Calculated properties

1. β-SiC, Cl at the C position (Cl<sub>C</sub>), net charge +1 e: HSE06 (partly with r2SCAN force constants) + T-matrix (remark: not checked against measurements; the defect's scattering is probably a little low; a charged defect's resonance can depend on the cell's size; from a small supercell, whose images affect the defect strongly) lowest resonant phonon-scattering frequency (sharp or broad, from the scattering phase shifts) 6.0 THz
2. zinc-blende GaAs (F-43m), Co at an interstitial site (Co<sub>i</sub>), +1 charge state with 2 unpaired e⁻: r2SCAN + T-matrix (remark: not checked against measurements; the defect's scattering is probably a little low; a charged defect's resonance can depend on the cell's size; leaves out scattering by the defect's spin or reorientation) lowest resonant phonon-scattering frequency (sharp or broad, from the scattering phase shifts) 3.5 THz
3. wurtzite AlN (P63mc), V on Al's site, neutral, 2 unpaired electrons: HSE06 (partly with r2SCAN force constants) + T-matrix (remark: not checked against measurements; leaves out scattering by the defect's spin or reorientation) lowest resonant phonon-scattering frequency (sharp or broad, from the scattering phase shifts) 4.9 THz
4. wurtzite ZnO, Mg at the Zn position (Mg<sub>Zn</sub>), uncharged: PBEsol (partly with r2SCAN force constants) + T-matrix (remark: not checked against measurements) lowest resonant phonon-scattering frequency (sharp or broad, from the scattering phase shifts) 5.1 THz
5. wurtzite InN (P6<sub>3</sub>mc), Fe at an interstitial site (Fe<sub>i</sub>), +2 charge state with 4 unpaired e⁻: r2SCAN + T-matrix (remark: not checked against measurements; the defect's scattering is probably a little low; a charged defect's resonance can depend on the cell's size; leaves out scattering by the defect's spin or reorientation) lowest resonant phonon-scattering frequency (sharp or broad, from the scattering phase shifts) 4.6 THz
6. B1 MgO, P at an interstitial site (P<sub>i</sub>), net charge -1 e: r2SCAN + T-matrix (remark: not checked against measurements; the defect's scattering is probably a little low; a charged defect's resonance can depend on the cell's size) lowest resonant phonon-scattering frequency (sharp or broad, from the scattering phase shifts) 3.5 THz
7. cubic InP (F-43m), Pt at an interstitial site (Pt<sub>i</sub>), uncharged: HSE06 (partly with r2SCAN force constants) + T-matrix (remark: not checked against measurements; from a small supercell, whose images affect the defect strongly; rough, as an atom is too loosely held to be harmonic) lowest resonant phonon-scattering frequency (sharp or broad, from the scattering phase shifts) 0.67 THz
8. alpha-Ga<sub>2</sub>O<sub>3</sub>, Cl at the O position (Cl<sub>O</sub>), net charge +1 e: HSE06 (partly with r2SCAN force constants) + T-matrix (remark: not checked against measurements; the defect's scattering is probably a little low; a charged defect's resonance can depend on the cell's size) lowest resonant phonon-scattering frequency (sharp or broad, from the scattering phase shifts) 3.3 THz
9. c-BP, W at the B position (W<sub>B</sub>), net charge -1 e: HSE06 (partly with r2SCAN force constants) + T-matrix (remark: not checked against measurements; from a small supercell, whose images affect the defect strongly) lowest resonant phonon-scattering frequency (sharp or broad, from the scattering phase shifts) 3.2 THz
10. monoclinic HfO2 (P21/c), N on O's site, threefold O site, charge +4, 1 unpaired electron, N relaxed off the site, like an interstitial beside a vacancy: PBEsol (partly with r2SCAN force constants) + T-matrix (remark: not checked against measurements; the defect's scattering is probably a little low; a charged defect's resonance can depend on the cell's size; leaves out scattering by the defect's spin or reorientation; the host's anharmonic force constants fit less well than usual) lowest resonant phonon-scattering frequency (sharp or broad, from the scattering phase shifts) 5.0 THz
11. cubic C (Fd-3m), Ar at an interstitial site (Ar<sub>i</sub>), uncharged: HSE06 (partly with r2SCAN force constants) + T-matrix (remark: not checked against measurements; from a small supercell, whose images affect the defect strongly) lowest resonant phonon-scattering frequency (sharp or broad, from the scattering phase shifts) 8.1 THz
12. cubic BAs (F-43m), Hf at the B position (Hf<sub>B</sub>), charge state +1, Hf relaxed off-center: PBEsol (partly with r2SCAN force constants) + T-matrix (remark: not checked against measurements; from a small supercell, whose images affect the defect strongly) lowest resonant phonon-scattering frequency (sharp or broad, from the scattering phase shifts) 2.3 THz
13. corundum (Al<sub>2</sub>O<sub>3</sub>), Si at an interstitial site (Si<sub>i</sub>), net charge +4 e: r2SCAN + T-matrix (remark: not checked against measurements; the defect's scattering is probably a little low; a charged defect's resonance can depend on the cell's size) lowest resonant phonon-scattering frequency (sharp or broad, from the scattering phase shifts) 6.2 THz
14. wurtzite GaN (P6<sub>3</sub>mc), F at an interstitial site (F<sub>i</sub>), net charge +1 e: r2SCAN + T-matrix (remark: not checked against measurements; the defect's scattering is probably a little low; a charged defect's resonance can depend on the cell's size; rough, as an atom is too loosely held to be harmonic; its structure depends on the supercell's size) lowest resonant phonon-scattering frequency (sharp or broad, from the scattering phase shifts) 1.3 THz
15. beta-Si<sub>3</sub>N<sub>4</sub>, Au at the Si position (Au<sub>Si</sub>), charge state -3, Au relaxed off-center: PBEsol (partly with r2SCAN force constants) + T-matrix (remark: not checked against measurements; the defect's scattering is probably a little low; a charged defect's resonance can depend on the cell's size; this method makes the pure crystal's conductivity far too high) lowest resonant phonon-scattering frequency (sharp or broad, from the scattering phase shifts) 2.1 THz
16. diamond cubic Si (Fd-3m), interstitial Ta, charge +2, 3 unpaired electrons: PBEsol (partly with r2SCAN force constants) + T-matrix (remark: not checked against measurements; leaves out scattering by the defect's spin or reorientation) lowest resonant phonon-scattering frequency (sharp or broad, from the scattering phase shifts) 6.2 THz
17. zinc-blende Ge<sub>0.5</sub>Si<sub>0.5</sub> (F-43m), Er at the Si position (Er<sub>Si</sub>), chemically ordered cell, net defect charge -1, Er relaxes away from the substitutional site: r2SCAN + T-matrix (remark: not checked against measurements; the real, disordered material conducts heat much less well; rough, as an atom is too loosely held to be harmonic) lowest resonant phonon-scattering frequency (sharp or broad, from the scattering phase shifts) 0.94 THz
18. diamond-cubic Ge (Fd-3m), Pd on a lattice site (Pd<sub>Ge</sub>), uncharged: PBEsol (partly with r2SCAN force constants) + T-matrix (remark: not checked against measurements; the change in the bonds probably reaches beyond the atoms calculated; rough, as its electronic state depends on the k-points; the host's gap nearly or wholly closes in this functional; rough, as an atom is too loosely held to be harmonic; the force constants are rough) lowest resonant phonon-scattering frequency (sharp or broad, from the scattering phase shifts) 0.57 THz